{"compound": "H2O + Ga(OH)2(NHGaCl2(H2O))(H2O) → Ga(OH)2(NH2)(H2O) + GaCl2(OH)(H2O) in aqueous solution", "system": "solutes in molecular (undissociated) form, 1 M in pure water, implicit solvation only", "method": "ωB97M-V/C-PCM//B3LYP-D4", "remark": "checked against only a few measurements", "Gibbs energy of reaction at 25 °C [kJ/mol]": 2.7}